Computed values

Al$_6$BAs$_7$ (space group R3m, rhombohedral), neutral As vacancy (V$_\text{As}$) (site 4 of 7), 56-atom host supercell by DFT-r2SCAN => mean outward shift of the defect site's first shell of neighbours -0.209 Å, largest shift of a host atom 0.421 Å